We ran r2SCAN on monoclinic Ga4AlInN4SbP in Cm, monoclinic and found that its mean distance from Al to its 2 nearest neighbours is 2.024 Å and its mean distance from In to its 2 nearest neighbours is 2.203 Å.